Simulation summary

* gas-phase dissociative electron attachment e⁻ + Mo(CO)3(PMe3) → Mo(CO)2(PMe3)⁻ + CO: PBE0-D3(BJ)//ωB97X-D3(BJ) (remark: not checked against measurements) thermochemical threshold at 0 K 1.21 eV
* gas-phase dissociative electron attachment e⁻ + AsH2Et → AsHEt⁻ + H: B2GP-PLYP-D3(BJ)//ωB97X-D3(BJ) (remark: not checked against measurements) thermochemical threshold at 0 K 2.09 eV
* gas-phase dissociative electron attachment e⁻ + CNMe → CH2NC + H⁻, parent molecule: methyl isocyanide: ωB97M-V//ωB97X-D3(BJ) (remark: not checked against measurements) thermochemical threshold at 0 K 3.27 eV
* InCl2(OH2)⁻ formation by electron attachment to gas-phase InCl3(OH2) with loss of a neutral chlorine atom: CCSD(T)//ωB97X-D3(BJ) (remark: not checked against measurements) thermochemical threshold at 0 K 0.65 eV
* the gas-phase dissociative ionization e⁻ + CHFBr → CHBr + F⁺ + 2 e⁻: ωB97M-V//ωB97X-D3(BJ) (remark: not checked against measurements; a ground state's spin is unsure) thermochemical threshold at 0 K 22.25 eV
* F⁻ production by DEA to gas-phase ZnHF with ZnH as the neutral fragment: B2GP-PLYP-D3(BJ)//ωB97X-D3(BJ) (remark: not checked against measurements) thermochemical threshold at 0 K 2.11 eV
* gas-phase dissociative electron attachment e⁻ + Si(nPr)(OMe)3 → Si(nPr)(OMe)2 + OCH3⁻: PBE0-D3(BJ)//ωB97X-D3(BJ) (remark: not checked against measurements) thermochemical threshold at 0 K 3.56 eV
* the gas-phase dissociative electron attachment e⁻ + 4-MeC6H4NH2 → C7H8N⁻ (SMILES Cc1ccc([NH])cc1) + H, parent molecule: 4-methylaniline: PBE0-D3(BJ)//ωB97X-D3(BJ) (remark: not checked against measurements) thermochemical threshold at 0 K 2.33 eV
* the gas-phase ion-pair formation e⁻ + Os(OH)3 → Os(OH)2⁺ + OH⁻ + e⁻: CCSD(T)//ωB97X-D3(BJ) (remark: not checked against measurements; includes a large, rough spin-orbit shift; a ground state's spin is unsure) thermochemical threshold at 0 K 9.73 eV
* dissociative ionization of gaseous GaCl2Br into GaClBr + Cl⁺ + 2 e⁻ by electron impact: B2GP-PLYP-D3(BJ)//ωB97X-D3(BJ) (remark: not checked against measurements) thermochemical threshold at 0 K 16.94 eV
* gas-phase dissociative electron attachment e⁻ + Ru(NMe2) → Ru⁻ + NMe2: r2SCAN-D4//ωB97X-D3(BJ) (remark: not checked against measurements; an atom's spin-orbit lowering may be too small) thermochemical threshold at 0 K 1.46 eV
* gas-phase dissociative electron attachment e⁻ + ZnMe(OCH2CF3) → Zn(OCH2CF3) + CH3⁻: ωB97M-V//ωB97X-D3(BJ) (remark: not checked against measurements) thermochemical threshold at 0 K 3.22 eV
* ion-pair production in the gas phase (e + MoCl3(NH2) → MoCl3⁺ + NH2⁻ + e): CCSD(T)//ωB97X-D3(BJ) (remark: not checked against measurements) thermochemical threshold at 0 K 11.33 eV
* the gas-phase ion-pair formation e⁻ + SiF(NHMe) → SiF⁻ + NHMe⁺ (rearranged) + e⁻: r2SCAN-D4//ωB97X-D3(BJ) (remark: not checked against measurements) thermochemical threshold at 0 K 9.37 eV
* gas-phase dissociative ionization e⁻ + AsH2(iPr) → AsH(iPr)⁺ (rearranged) + H + 2 e⁻: r2SCAN-D4//ωB97X-D3(BJ) (remark: not checked against measurements) thermochemical threshold at 0 K 10.82 eV
* gas-phase dissociative ionization e⁻ + CuF(dmap) → CuF⁺ + dmap + 2 e⁻, dmap: 1-dimethylamino-2-propoxo: PBE0-D3(BJ)//ωB97X-D3(BJ) (remark: not checked against measurements) thermochemical threshold at 0 K 13.67 eV
* gas-phase dissociative electron attachment e⁻ + Hf(NMe2)3(OiPr) → Hf(NMe2)3 + OiPr⁻: r2SCAN-D4//ωB97X-D3(BJ) (remark: not checked against measurements) thermochemical threshold at 0 K 3.47 eV
* dissociative ionization of gaseous ReOBr into ReBr + O⁺ + 2 e⁻ by electron impact: r2SCAN-D4//ωB97X-D3(BJ) (remark: not checked against measurements; includes a large, rough spin-orbit shift; a ground state's spin is unsure) thermochemical threshold at 0 K 20.68 eV
* gas-phase dissociative electron attachment e⁻ + PdH(acac) → PdH⁻ + acac, acac: acetylacetonato: ωB97M-V//ωB97X-D3(BJ) (remark: not checked against measurements) thermochemical threshold at 0 K 1.40 eV
* the gas-phase dissociative electron attachment e⁻ + BrF → Br + F⁻: r2SCAN-D4//ωB97X-D3(BJ) (remark: not checked against measurements) thermochemical threshold at 0 K -0.75 eV
* the gas-phase dissociative electron attachment e⁻ + GaCpMe → GaCp + CH3⁻: ωB97M-V//ωB97X-D3(BJ) (remark: not checked against measurements) thermochemical threshold at 0 K 0.18 eV
* gas-phase dissociative ionization e⁻ + SiH2(SMe2) → SiH2 + Me2S⁺ + 2 e⁻: PBE0-D3(BJ)//ωB97X-D3(BJ) (remark: not checked against measurements) thermochemical threshold at 0 K 9.75 eV
* gas-phase dissociative ionization e⁻ + SeH(OiPr) → Se(OiPr) + H⁺ + 2 e⁻: B2GP-PLYP-D3(BJ)//ωB97X-D3(BJ) (remark: not checked against measurements) thermochemical threshold at 0 K 16.39 eV
* dissociative ionization of gaseous AuCl(NH3) into Au(NH3) + Cl⁺ + 2 e⁻ by electron impact: CCSD(T)//ωB97X-D3(BJ) (remark: not checked against measurements) thermochemical threshold at 0 K 17.26 eV